Simulation summary

When Lu3InGaN5 (lutetium indium gallium nitride) (space group #160) is calculated with DFT-LDA, the theoretical density is 10.88 g cm⁻³, the average nearest-neighbor distance is 2.270 Å, the a-axis lattice constant is 3.263 Å, the c-axis length is 38.70 Å and the mean distance between the lutetium site and the 6 closest atoms is 2.302 Å.

We ran GGA-PBE on AsAl3B2N6 (space group #156) and found that its theoretical density is 3.756 g cm⁻³, its average nearest-neighbor distance is 1.742 Å, its a-axis lattice constant is 2.928 Å, its c-axis length is 15.58 Å and its mean distance between the arsenic site and the 4 closest atoms is 2.196 Å.

We ran GGA-PBEsol on InGa4N3As2 (space group R3m) and found that its theoretical density is 5.944 g cm⁻³, its average nearest-neighbor distance is 2.062 Å, its a-axis lattice constant is 3.558 Å, its c-axis length is 44.76 Å and its mean distance between the nitrogen site and the 4 closest atoms is 2.087 Å.

When Hf4NbN5 (hafnium niobium nitride) (space group #139) is calculated with GGA-PBEsol, the theoretical density is 13.04 g cm⁻³, the average nearest-neighbor distance is 2.213 Å, the a-axis lattice constant is 3.157 Å, the c-axis length is 22.41 Å and the mean distance between the niobium site and the 6 closest atoms is 2.241 Å.

We ran GGA-PBE on Ta2NbAsO10 (space group #6) and found that its theoretical density is 5.997 g cm⁻³, its average nearest-neighbor distance is 1.851 Å, its a-axis lattice constant is 3.931 Å, its b-axis length is 3.801 Å, its c-axis length is 12.78 Å and its angle β between the conventional lattice vectors a and c is 90.09 degrees.

We ran GGA-PBEsol on LiCuCo2O4 (lithium copper cobalt oxide) (space group #12) and found that its theoretical density is 5.401 g cm⁻³, its average nearest-neighbor distance is 1.829 Å, its a-axis lattice constant is 11.24 Å, its b-axis length is 2.841 Å, its c-axis length is 4.944 Å and its angle β between the conventional lattice vectors a and c is 100.6 degrees.

When Cd2SbBr (space group #156) is calculated with GGA-PBEsol, the theoretical density is 5.199 g cm⁻³, the average nearest-neighbor distance is 2.771 Å, the a-axis lattice constant is 4.704 Å, the c-axis length is 7.108 Å and the mean distance between the antimony site and the 4 closest atoms is 2.726 Å.

When Nb2WZrSe8 (niobium tungsten zirconium selenide) (space group #44) is calculated with PBE+D3(BJ), the theoretical density is 7.019 g cm⁻³, the average nearest-neighbor distance is 2.587 Å, the a-axis lattice constant is 3.424 Å, the b-axis length is 25.24 Å, the c-axis length is 5.983 Å and the mean distance between the zirconium site and the 6 closest atoms is 2.665 Å.